Computed values

Task: estimate the PET-OMat-S (machine-learned potential) result for orthorhombic Ge2 Si1 Sn1 in I2₁2₁2₁.
Answer: E_form 0.07 eV/atom

Q: What does PBE+D4 give for the (100) orthorhombic H1 In1 O2 surface in Pmn2₁ (6.7 Å slab) (remark: doubtful: it includes the strain energy of another functional's geometry)?
A: The surface energy γ is 1.27 J/m2.

Q: What does PBEsol give for monoclinic Ge8 Li1 N12 Na3 in Cm (remark: doubtful)?
A: The harmonic average of the effective mass of holes over crystal directions is 2.635 m_e.

Task: estimate the r2SCAN+D3(BJ) result for the (101) facet of tetragonal AgO (silver(II) oxide) in P4₂/mmc (5.6 Å slab) (remark: doubtful: it includes the strain energy of another functional's geometry).
Answer: surface energy γ 0.68 J/m2

Task: estimate the PBEsol result for CoNiSi4 in R-3m.
Answer: density of states within about 0.4 eV of the Fermi energy 0.200 states/eV per atom

Task: estimate the r²SCAN result for the (11-20) surface of HfSe in P-6m2 (5.2 Å film) (remark: doubtful).
Answer: density of states within about 0.2 eV of the Fermi energy 0.754 states/eV per atom

Task: estimate the WC result for bcc tantalum.
Answer: density of states within about 0.4 eV of the Fermi energy 1.313 states/eV per atom, polarization-averaged intraband plasma energy 8.778 eV and ⟨ρλ⟩ (orientational average) 4.252 10⁻¹⁶ Ω m²
As measured, it has a plasma energy of 6.2 eV.

Task: estimate the PET-OMat-S (machine-learned potential) result for the neutral S self-interstitial in rhombohedral TlBiS₂ (thallium bismuth sulfide) in R3̄m (+1.5% biaxial (0001) strain, 28-atom supercell, elemental reference states).
Answer: defect formation enthalpy ΔHf 0.99 eV